Simulation summary

formula, space group, case, method, remark, result
Ni5B3, "Fmmm, No. 69", -, DFT-r2SCAN, -, density of states within about 0.4 eV of the Fermi energy 0.469 states/eV per atom
CsMnAs, "P4/nmm, No. 129", "lithium-on-manganese substitution (Li(Mn)), 1 in 8", DFT-HSE06, -, largest single-site spin moment (m_max) 4.153 Bohr magnetons
Mo4NiCuAl10, "Pmmm, No. 47", "neutral molybdenum vacancy defect (Vac(Mo)) (site 1 of 3), 32-atom cell", optPBE-vdW, -, density of states within about 0.4 eV of the Fermi energy 0.404 states/eV per atom
La5ScZn4, -, "(110)-oriented film, about 8 Å thick, with Cd for the outermost Zn", DFT-PBEsol, -, nearest-neighbor distance averaged over all atoms 3.159 Å; thickness d from the bottommost to the topmost atom 5.654 Å
Sr4Ir2CoPt, "Pm, No. 6", -, PBEsol+DMFT, -, largest long-lived d-shell local moment in the paramagnetic state 1.081 Bohr magnetons; max. d-shell μ_inst 1.627 Bohr magnetons; quasiparticle mass enhancement factor m*/m_b 2.225
La2AuZn4Al3, "P-4m2, No. 115", "neutral gold-on-zinc antisite defect (Au(Zn)) (site 1 of 3), 30-atom cell", r2SCAN+SOC, -, density of states within about 0.4 eV of the Fermi energy 0.480 states/eV per atom
Ag6Cu(11-20) surface, "R-3, No. 148", 11.2 Å film, DFT-HSE06, -, work function 4.1 eV
NiBiTe, "Pmn2_1, No. 31", "aluminum-on-nickel substitution (Al(Ni)), 1 in 8", DFT-HSE06, -, energy of substitution 0.3 eV
monoclinic lanthanum oxyorthosilicate, -, -, DFT-PBEsol, -, E_f -3.4 eV atom⁻¹
CaPdIn5, "P4/mmm, No. 123", "neutral calcium vacancy defect (Vac(Ca)), 28-atom cell, from the pure elements", DFT-HSE06, doubtful: it includes the strain energy of another functional's geometry, formation energy 1.9 eV
CdZn3STe3, Amm2, -, DFT-r2SCAN, -, E_f -0.6 eV atom⁻¹
ZrAg5(110) surface, "P4/mmm, No. 123", 4.1 Å film, EAM (force field), -, γ_surf 1.2 J m-2
MgMo2O5, "Cmcm, No. 63", -, DFT-r2SCAN, doubtful: the cell's symmetry or starting geometry may have kept it from a lower structure, density of states within about 0.4 eV of the Fermi energy 0.459 states/eV per atom
In2AlAs3(110) surface, "Cmc2_1, No. 36", 8.2 Å film, DFT-HSE06, -, γ_surf 0.5 J m-2
Ge2Sb4S3Te5, Cm, "Br substituting for S (site 1 of 3), 1 in 9", optPBE-vdW, doubtful: it includes the strain energy of another functional's geometry, energy of substitution 0.1 eV
Ca2MgS3(10-10) surface, "P-3m1, No. 164", 10.1 Å film, DFT-PBEsol, -, γ_surf 1.2 J m-2
BaRuIrGe2, "I-4m2, No. 119", -, PET-OMat-S (machine-learned potential), -, Voigt–Reuss–Hill shear modulus 47.46 GPa; aggregate Young's modulus Y (VRH) 112.8 GPa; elastic constant C11 154.8 GPa; elastic constant C12 49.83 GPa; elastic constant C13 28.77 GPa; elastic constant C33 68.78 GPa
ordered BiSbSe0.5Te2.5, "C2/m, No. 12", -, HSE06+D3(BJ), -, computed largest spacing between adjacent energy levels near the Fermi level 0.377 eV; computed highest occupied to lowest unoccupied eigenvalue gap 0.377 eV
ordered In0.25Ga0.75Se, -, "neutral indium vacancy defect (Vac(In)) in a sheet, 32-atom cell", HISS, -, computed largest spacing between adjacent energy levels near the Fermi level 1.863 eV; total spin moment m_s of the cell 1 Bohr magnetons; largest single-site spin moment (m_max) 0.277 Bohr magnetons
AuCu2GeTe4, "I-42m, No. 121", "neutral copper vacancy defect (Vac(Cu)), 32-atom cell, from the pure elements", SevenNet-l3i5 (machine-learned potential), -, formation energy 0.4 eV
KS, P-62m, "P substituting for S (site 1 of 2), 1 in 18", SevenNet-0 (machine-learned potential), -, energy of substitution 1.2 eV
Co4Ni3(0001) surface, "P6_3/m, No. 176", 9.9 Å film, DFT-HSE06, -, density of states within about 0.2 eV of the Fermi energy 0.218 states/eV per atom; largest single-site spin moment (m_max) 2.209 Bohr magnetons
Ba2CuZn3Sn4, "P-4m2, No. 115", "neutral zinc vacancy defect (Vac(Zn)) (4-fold site), 30-atom cell", DFT-r2SCAN, -, density of states within about 0.4 eV of the Fermi energy 0.358 states/eV per atom
stannite copper cadmium tin selenide, "I-42m, No. 121", "arsenic-on-selenium substitution (As(Se)), 1 in 16", DFT-HSE06, doubtful: it includes the strain energy of another functional's geometry, energy of substitution 1.5 eV
AuCoF6, -, "Ni substituting for Co in a sheet, 1 in 4", DFT-r2SCAN, -, largest single-site spin moment (m_max) 3.005 Bohr magnetons
Ti3V2N4(001) surface, "C2/m, No. 12", 12.4 Å film, r2SCAN+D3(BJ)-ATM, -, work function 3.8 eV
BeP2 (beryllium diphosphide), "P4_12_12, No. 92", "(001) facet, 12.7 Å film", DFT-HSE06, -, γ_surf 0.8 J m-2
NbRuGe, "P-6m2, No. 187", "neutral ruthenium vacancy defect (Vac(Ru)), 36-atom cell, from the pure elements", DFT-HSE06, doubtful: it includes the strain energy of another functional's geometry, formation energy 2.8 eV
Ag2Cu3(10-11) surface, "R-3m, No. 166", 7.0 Å film, r2SCAN+D4, -, γ_surf 1.4 J m-2
TiNbSi, P-62m, "(10-10) surface, 5.9 Å film", mBEEF, doubtful: it includes the strain energy of another functional's geometry, γ_surf 2.6 J m-2
Cr2Si2O7, "C2/m, No. 12", -, r2SCANh, not the ground state, computed largest spacing between adjacent energy levels near the Fermi level 3.560 eV; computed highest occupied to lowest unoccupied eigenvalue gap 3.560 eV; largest single-site spin moment (m_max) 2.619 Bohr magnetons
Ti4TaAl5, P2/m, "(110) surface, 10.3 Å film", DFT-HSE06, -, computed band-gap energy 0.0 eV